DFT results

ruthenium (Ru) in Fm-3m by r2SCAN+rVV10 -> DOS within ~0.2 eV of EF 1.030 states/eV per atom, average vF 7.145 10⁵ m/s